DFT results

crystal & symmetry & system & theory & remark & result \\
\hline
Au4In7Sn & P-43m & - & PBE & - & electronic DOS in a window of about ±0.4 eV centered on the Fermi energy 0.356 states/eV per atom \\
CGe3Si8 & Cm & uniaxially strained by -4.5% along [100] & SCAN & - & electronic DOS in a window of about ±0.4 eV centered on the Fermi energy 0.069 states/eV per atom \\
delta-MoN & P6_3mc & uniaxially strained by +2% along [0001] & PW91 & - & electronic DOS in a window of about ±0.4 eV centered on the Fermi energy 0.434 states/eV per atom \\
FeMo2 & P-3m1 & P-3m1 ordered phase, 67% dissimilar pairs & r²SCAN+rVV10 & - & electronic DOS in a window of about ±0.4 eV centered on the Fermi energy 0.709 states/eV per atom; DOS spin polarization near EF 17.63 %; largest local spin magnetic moment μ_spin 2.535 μ_B \\
MoN6Nb2Ta2Zr & P-6 & at the lattice parameters of Ta2Nb2VMoN6 & PBEsol & - & electronic DOS in a window of about ±0.4 eV centered on the Fermi energy 0.121 states/eV per atom \\
Ga2InMn3Ni6 & P-3m1 & (0001) plane strained biaxially by +1.2% & PBEsol & - & electronic DOS in a window of about ±0.4 eV centered on the Fermi energy 0.695 states/eV per atom; DOS spin polarization near EF -28.11 %; largest local spin magnetic moment μ_spin 3.463 μ_B \\
O4PTi & Cmcm & (010) plane strained biaxially by -0.5% & r²SCAN & doubtful & electronic DOS in a window of about ±0.4 eV centered on the Fermi energy 0.205 states/eV per atom \\
I2In2P2Zn & R3m & - & LDA & - & electronic DOS in a window of about ±0.4 eV centered on the Fermi energy 0.301 states/eV per atom \\